Calculated properties

amorphous Al2O3 with 7.2 OH per nm², reaction [C5H7O2]* + Ru(tmm)(CO)3 → [C5H7O2]Ru(tmm)(CO)2* + CO (Ru(tmm)(CO)3 = tricarbonyl(trimethylenemethane)ruthenium) at a full inhibitor layer of acetylacetone (enol) (bound by Hacac + OH* → C5H7O2* + H2O; 3.6 per nm²), less one molecule per cell,, 1.11 nm² cell by rev-vdW-DF2//r2SCAN+rVV10 (remark: not checked against measurements; one patch of a glass that a learned potential made; the slab has a lower form) → energy change of reaction from isolated reactants to adsorbed products 0.86 eV, reaction energy including product desorption, relative to the separated reactants 0.99 eV
decomposition of adsorbed SiH2N(C(CH3)(NCH3))(CH3) to adsorbed SiHN(C(CH3)(NCH3))(CH3) and adsorbed H over Ni-terminated δ-Ni2Si(100) (indexed with b < a < c) by r2SCAN+rVV10//rev-vdW-DF2 (remark: not checked against measurements) → reaction energy for separately adsorbed reactants and products 0.04 eV
hydrogenated amorphous silicon carbonitride (SiCN:H) with 39% H (modelled as Si36N22C28H54), reaction Si-H + HF → Si-F + H2 of one molecule with one Si-H bond, lowest found in a search over such bonds by r2SCAN on r2SCAN+rVV10 geometries (remark: the same calculation in r2SCAN+rVV10 missed its lab check on reaction energies; the glass is a bond-switching model) → reaction energy (relative to the gas-phase molecule and pristine glass, by-product in the gas phase, negative if exothermic) -1.60 eV
IrF5* → IrF4* + F* on Ir(211) by r2SCAN+rVV10//rev-vdW-DF2 (remark: this method puts whole depositions too far uphill) → reaction energy for separately adsorbed reactants and products -0.54 eV
elementary step SiFI* → SiI* + F* on Si-terminated MoSi2(10-11) (hexagonal phase) by r2SCAN+rVV10//rev-vdW-DF2 (remark: not checked against measurements; the surface itself rearranges) → reaction energy for separately adsorbed reactants and products -0.12 eV
dried amorphous SiO2 surface exposing strained Si sites (free OH density 1.4 nm⁻²), reaction O-H* + Hf(NEtMe)4 → O-Hf(NEtMe)3* + HNEtMe (Hf(NEtMe)4 = tetrakis(ethylmethylamido)hafnium), 1.45 nm² cell by ωB97M-V//r2SCAN+rVV10 (remark: not checked against measurements; one patch of a glass that a learned potential made; the path is probably at a poor site; the slab has a lower form) → energy change of reaction from isolated reactants to adsorbed products -2.45 eV, reaction energy including product desorption, relative to the separated reactants -1.80 eV, ΔE_des (gaseous product) 0.66 eV
elementary step MoO(NH2)Cl3* → MoO(HCl)(NH)Cl2* on β-Mo2N(001) with Mo/N termination by optB88-vdW//rev-vdW-DF2 (remark: this method puts whole depositions too far uphill) → reaction energy for separately adsorbed reactants and products 1.40 eV
bare WC(0001), ending in W, reaction aniline → C6H6N* + H* (by C-H scission), 0.88 nm² cell by RPBE//r2SCAN+rVV10 (remark: not checked against measurements) → energy of the adsorbed products relative to the separated reactants, with surface annealing -1.06 eV
the reaction Ru(dmbd)(CO)2* → Ru(dmbd)(CO)* + CO* on Ru/Si-terminated CsCl-type RuSi(110), dmbd: 2,3-dimethylbutadiene by rev-vdW-DF2 (remark: this method puts whole depositions too far uphill) → reaction energy for separately adsorbed reactants and products -0.50 eV
the reaction SiCl3* → SiCl2* + Cl* on Co/Si-terminated CoSi2(110) by rev-vdW-DF2 (remark: not checked against measurements) → reaction energy for separately adsorbed reactants and products -0.01 eV
AlN(10-10) with each topmost Al capped by one NH2 and each topmost N by one H, etch step *Al + *NH2 + HCl(g) → *Al-Cl + NH3(g) (HCl turning NH2 into NH3), 0.93 nm² cell by r2SCAN+rVV10 (remark: not checked against measurements) → energy of reaction for infinitely separated reactants and products -0.90 eV, E(separated products) − E(separated reactants) at the best site found -1.03 eV
elementary step NH3(ads) + F(ads) → NH2(ads) + HF(ads) on the Si-terminated (111) surface of NiSi2 by rev-vdW-DF2 (remark: not checked against measurements) → reaction energy for separately adsorbed reactants and products 1.34 eV